| Compound | System | Method | Remark | d_C-H [Å] | Length of the C–C bond [Å] | Vertical position with respect to the top non-H surface atom prior to adsorption [Å] |
|---|---|---|---|---|---|---|
| dehydrated a-SiO2 surface carrying free OH groups (1.4 per nm²) alongside strained, exposed Si atoms | C atom (in C7H6O; bonded to H and 2 C; one of 5 alike) of reacted benzaldehyde (inserted into a surface Si-O bond), at a coverage of 0.69/nm² | r2SCAN+rVV10 | one small patch, and a learned potential made the glass; the surface is metastable, as it has a lower form; other products may be lower | 1.08 | 1.39 | 0.9 |